DFT results

B interstitial solute at the Sigma 3 (111) symmetric tilt grain boundary with [1$\bar{1}$0] tilt axis in CsCl-type RhAl, solute coverage of one atom per 0.61 nm² by GGA-PBEsol (remark: not checked against measurements) => segregation energy at the most stable site, relative to an interstitial site in bulk RhAl (negative = favourable) -3.45 eV